Computed values

According to r2SCAN+rVV10, the reaction Ge-Ge + H2S → Ge-SH + H-Ge of one molecule with one Ge-Ge bond in a-GeSe (lowest-lying among such bonds considered) (remark: barely checked against measurements; a learned potential made the glass; probably about 0.2 eV too low, to judge by coupled cluster on molecules; includes a lasting rearrangement of the glass) has a transition state energy E_TS (referenced to the free gas and pristine glass) of 0.87 eV.